DFT results

1. Cs2Ag2PdBr6 in C2/m: HSE theoretical bandgap energy 2.38 eV
2. Ca4Ir6O19 in I23: HSE theoretical bandgap energy 0.00 eV
3. triclinic C₁₃H₁₀ClNO₃S in P1̄, No. 2: HSE theoretical bandgap energy 4.56 eV
4. CaSb4Te7 in P-3m1: r2SCAN+rVV10 theoretical bandgap energy 0.45 eV